Computed values

At the hybrid DFT (HSE06) level, Cd substituting for Ti in L12 TiPt3 in Pm-3m (1 in 8) (remark: doubtful) shows a density of states within about 0.4 eV of the Fermi level of 0.247 states/eV per atom.
At the DFT (PBEsol) level, a Cl(C) center in GaTa2C MAX phase in No. 194 (1 of 8 replaced) shows a density of states within about 0.4 eV of the Fermi level of 0.376 states/eV per atom.